First-principles data

| formula | space group | system | functional | remark | lattice strain Δd/d0 of the (0001) planes [%] |
|---|---|---|---|---|---|
| Ni6BSi2 | P-62m | -1% biaxial strain in the (0001) plane | DFT (PBE) | - | 1.744 |
| rhombohedral Mn₃Co₃Ga₂ | No. 166 | -1.2% isotropic strain within the (0001) plane | DFT (PBE) | doubtful | 0.635 |
| trigonal InGa₃Se₄ | No. 156 | -1% isotropic strain within the (0001) plane | PBE+D3(BJ) | - | 0.643 |
| rhombohedral Bi₄TeSe₃ | No. 166 | -1% isotropic strain within the (0001) plane | DFT (PBEsol) | - | 1.704 |
| rhombohedral Hf₂ZrS₆ | No. 148 | +2.25% isotropic strain within the (0001) plane | PBE+D3(BJ) | - | -0.934 |
| In3Ga3WO12 | R3 | -1% biaxial strain in the (0001) plane | DFT (PBE) | - | 0.982 |
| rhombohedral Ru₄GeSi₃ | No. 146 | +3% isotropic strain within the (0001) plane | r2SCAN meta-GGA | - | -1.630 |
| trigonal SnSi₄C₅ | No. 156 | -0.8% isotropic strain within the (0001) plane | DFT (PBEsol) | - | 0.203 |
| CrMoN2 | P3m1 | -1% biaxial strain in the (0001) plane | DFT (PBEsol) | - | 0.509 |
| trigonal Cd₃SSeTe | No. 156 | +1.5% isotropic strain within the (0001) plane | r2SCAN meta-GGA | - | -1.259 |
| trigonal In₂Ga₂Se₃Te | No. 156 | -3% isotropic strain within the (0001) plane | PBE+D3(BJ) | - | 2.053 |
| wurtzite cadmium sulfide | No. 186 | -1.2% isotropic strain within the (0001) plane | DFT (PBEsol) | - | 1.131 |
| trigonal InAlN₂ | No. 156 | -1% isotropic strain within the (0001) plane | DFT (PBEsol) | - | 0.570 |
| PdAu2In3 | R3m | +0.5% biaxial strain in the (0001) plane | DFT (PBE) | - | -0.621 |
| WMoSe4 | P-6m2 | -1% biaxial strain in the (0001) plane | rev-vdW-DF2 | - | 0.464 |
| GaAlSbBi | P3m1 | +0.75% biaxial strain in the (0001) plane | DFT (PBE) | - | -0.296 |
| hexagonal TiAl (titanium aluminide) | No. 187 | -2% isotropic strain within the (0001) plane | DFT (PBEsol) | - | 1.072 |
| w-BN | P63mc | +0.75% biaxial strain in the (0001) plane | DFT (PBEsol) | - | -0.084 |
| rhombohedral LaAlH₆ | No. 166 | -0.5% isotropic strain within the (0001) plane | DFT (PBEsol) | - | 0.067 |
| hexagonal Zn₃TlPAs₂ | No. 187 | +0.5% isotropic strain within the (0001) plane | r2SCAN meta-GGA | - | -0.411 |
| trigonal CaAl₂Si₂ | No. 164 | +2% isotropic strain within the (0001) plane | DFT (PBE) | - | -1.197 |
| trigonal Ag₂MnSiO₄ | No. 164 | +1.5% isotropic strain within the (0001) plane | PBE+D3(BJ) | - | -0.679 |
| rhombohedral CdGeN₂ (cadmium germanium nitride) | No. 160 | -1% isotropic strain within the (0001) plane | DFT (PBE) | - | 0.572 |
| trigonal MgGeN₂ (magnesium germanium nitride) | No. 156 | -1% isotropic strain within the (0001) plane | DFT (PBE) | - | 0.446 |
| trigonal NiAgAl₃ | No. 156 | +3.6% isotropic strain within the (0001) plane | DFT (PBE) | - | -1.337 |
| trigonal TaPtS₂Se₂ | No. 164 | +1% isotropic strain within the (0001) plane | PBE+D3(BJ) | - | -0.961 |
| 4H-silicon carbide | - | +4.5% isotropic strain within the (0001) plane | DFT (PBE) | - | -0.756 |
| hexagonal CdZnSe₂ | No. 186 | -3% isotropic strain within the (0001) plane | DFT (PBEsol) | - | 2.263 |
| hexagonal VW₄N₅ | No. 187 | -2.25% isotropic strain within the (0001) plane | DFT (PBE) | - | 1.514 |
| hexagonal ZrNbN₂ | No. 187 | -0.5% isotropic strain within the (0001) plane | DFT (PBEsol) | - | 0.265 |
| rhombohedral SrFe₂HfO₆ | No. 146 | +2% isotropic strain within the (0001) plane | r2SCAN meta-GGA | - | -1.615 |
| trigonal InGaN₂ | No. 156 | +1.2% isotropic strain within the (0001) plane | DFT (PBEsol) | - | -0.730 |